Calculated properties

Compound & Symmetry & Case & Theory & Remark & Result & experiment \\
\hline
LaCuO3 & R-3c & Ta substituting for Cu, 1 in 8 & MVS & - & average DOS within approximately ±0.4 eV of the Fermi level 0.264 states/eV per atom & - \\
La10Ag8ZnCu & I4/mmm & - & DFT-PBEsol & - & formation energy from the elements -0.2 eV per atom & - \\
Ga$_4$Al$_3$P$_2$As$_5$ & P1 & C-for-P substitution (next to 2 Al and 2 Ga), 1 in 4 & hybrid DFT (HSE06) & - & calculated widest band gap in the vicinity of the Fermi level 1.685 eV; calculated occupied-unoccupied gap 0.000 eV & - \\
PdAu$_4$Ag$_4$ & I4/mmm & - & r2SCAN+SOC & - & average DOS within approximately ±0.4 eV of the Fermi level 0.238 states/eV per atom & - \\
CdHgSnSiP$_4$ & Ama2 & - & SG4 & - & calculated bandgap 0.0 eV & - \\
MgY$_2$Sc & P4mm & - & optB88-vdW & - & average DOS within approximately ±0.4 eV of the Fermi level 1.466 states/eV per atom & - \\
Ba$_7$Sr$_4$Ca & P$\bar{3}$m1 & La-for-Sr substitution (site 1 of 2), 1 in 16 & DFT-PBEsol & doubtful: the moment doesn't fit the electron count, so bands are partly filled on this k-mesh & cell spin magnetic moment 1.112 μ_B; highest spin moment of any atom 0.041 μ_B & - \\
ZnTe & F-43m & W substituting for Zn, 1 in 16 & r2SCAN+rVV10 & doubtful & calculated widest band gap in the vicinity of the Fermi level 1.140 eV & undoped ZnTe (F-43m): band gap 2.3 eV (300 K) \\